Simulation summary

We ran transition-state theory on optB88-vdW//r2SCAN+rVV10 on the reaction MoF6 → MoF5* + F* (opening one of the surface's Si-N bonds) on amorphous Si3N4 surface with 4.3 F atoms and 4.3 NH groups per nm² (1.16 nm² slab cell, gas phase at 10 Pa) (remark: r2SCAN+rVV10 missed its lab check on sticking probabilities; a higher saddle may lie on the way; its edge-sharing tetrahedra may be unusually reactive; no saddle was found; one patch of a glass that a learned potential made; the product can fall back, so it assumes a further step that takes 1 s; the slab has a lower form) and found that its log10 of the site-normalized net reaction rate in s⁻¹ at 150 °C, with competing channels neglected is 0.1, its log10 of the site-normalized net reaction rate in s⁻¹ at 250 °C, with competing channels neglected is -2.3, its log10 of the site-normalized net reaction rate in s⁻¹ at 350 °C, with competing channels neglected is -3.9 and its log10 of the site-normalized net reaction rate in s⁻¹ at 450 °C, with competing channels neglected is -5.1.
When the reaction [C4H11O2Si]* + Ru(tmm)(CO)3 → [C4H11O2Si]Ru(tmm)(CO)2* + CO (Ru(tmm)(CO)3 = tricarbonyl(trimethylenemethane)ruthenium) at a full inhibitor layer of butyltrihydroxysilane (bound by Si(nBu)(OH)3 + H* → SiC4H11O2* + H2O; 2.8 per nm²), less one molecule per cell, on amorphous SiO2 with 4.1 OH per nm² (1.45 nm² cell, gas at 10 Pa) is calculated with transition-state theory on rev-vdW-DF2//r2SCAN+rVV10 (remark: not checked against measurements; from a constrained structure, not a true saddle; one patch of a glass that a learned potential made; the slab has a lower form; with estimated vibrations), the log10 of the site-normalized net reaction rate in s⁻¹ at 150 °C, with competing channels neglected is -16.8, the log10 of the site-normalized net reaction rate in s⁻¹ at 250 °C, with competing channels neglected is -13.9 and the log10 of the site-normalized net reaction rate in s⁻¹ at 350 °C, with competing channels neglected is -12.0.
When the reaction Hf(NO3)4 → HfN3O10* + O* + NO* (in which further bonds part too) on bare W(110) surface (1.13 nm² slab cell, gas phase at 10 Pa) is calculated with transition-state theory on rev-vdW-DF2//r2SCAN+rVV10 (remark: this method missed its lab check on sticking probabilities; a lower, reacted state exists; an upper limit; no saddle was found; other bonds change too), the log10 of the site-normalized net reaction rate in s⁻¹ at 150 °C, with competing channels neglected is 4.1, the log10 of the site-normalized net reaction rate in s⁻¹ at 250 °C, with competing channels neglected is 4.0, the log10 of the site-normalized net reaction rate in s⁻¹ at 350 °C, with competing channels neglected is 4.0 and the log10 of the site-normalized net reaction rate in s⁻¹ at 450 °C, with competing channels neglected is 4.0.
When the reaction O-H* + SiH3Cl → O-SiH3* + HCl on amorphous Al2O3 with 7.2 OH per nm² (1.11 nm² cell, gas at 10 Pa) is calculated with transition-state theory on ωB97M-V//r2SCAN+rVV10 (remark: r2SCAN+rVV10 missed its lab check on sticking probabilities; a higher saddle may lie on the way; includes a surface proton's move; one patch of a glass that a learned potential made; other bonds change too; the saddle may be that of another motion; the slab has a lower form), the log10 of the site-normalized net reaction rate in s⁻¹ at 150 °C, with competing channels neglected is 3.6, the log10 of the site-normalized net reaction rate in s⁻¹ at 250 °C, with competing channels neglected is 2.9, the log10 of the site-normalized net reaction rate in s⁻¹ at 350 °C, with competing channels neglected is 2.4 and the log10 of the site-normalized net reaction rate in s⁻¹ at 450 °C, with competing channels neglected is 2.1.
We ran transition-state theory on optB88-vdW//r2SCAN+rVV10 on the reaction Ru(tmm)(CO)3 → Ru(tmm)(CO)2* + CO (Ru(tmm)(CO)3 = tricarbonyl(trimethylenemethane)ruthenium) at a full inhibitor layer of (dimethylamino)trimethylsilane (bound by SiMe3(NMe2) + H* → SiC3H9* + C2H7N; 2.5 per nm²), less one molecule per cell, on a-HfO2 (6.7 OH/nm²) (1.19 nm² slab cell, gas phase at 10 Pa) (remark: not checked against measurements; an unconfirmed saddle; one patch of a glass that a learned potential made; the top may be a constrained point on the way into the layer; with estimated vibrations) and found that its log10 of the site-normalized net reaction rate in s⁻¹ at 150 °C, with competing channels neglected is -12.5, its log10 of the site-normalized net reaction rate in s⁻¹ at 250 °C, with competing channels neglected is -10.2 and its log10 of the site-normalized net reaction rate in s⁻¹ at 350 °C, with competing channels neglected is -8.6.
We ran transition-state theory on rev-vdW-DF2//r2SCAN+rVV10 on the reaction Hf(NMe2)4 → Hf(NMe2)3* + NMe2* (Hf(NMe2)4 = tetrakis(dimethylamido)hafnium) at a full inhibitor layer of 2,2,6,6-tetramethyl-3,5-heptanedione (enol) (bound by Hthd → C11H19O2* + ½ H2; 1.9 per nm²) on bare Ru(0001) surface (1.57 nm² slab cell, gas phase at 10 Pa) (remark: not checked against measurements; from a constrained structure, not a true saddle; the final products' energy is unknown; with estimated vibrations) and found that its log10 of the site-normalized net reaction rate in s⁻¹ at 150 °C, with competing channels neglected is -60.8, its log10 of the site-normalized net reaction rate in s⁻¹ at 250 °C, with competing channels neglected is -50.4 and its log10 of the site-normalized net reaction rate in s⁻¹ at 350 °C, with competing channels neglected is -43.4.